According to r2SCAN, the (31-2) face of ReTi2Zr6 (C2/m) has a workfunction of 3.37 eV.
According to r2SCAN, the (2-1-13) surface of IrPtSb3 (R-3) has a workfunction of 4.56 eV.
At the r2SCAN level, the (321) face of Be6Cu7 (P4/m) shows a workfunction of 5.08 eV.
According to r2SCAN, the (0001) face of ReB3 (P-6m2) has a workfunction of 6.01 eV.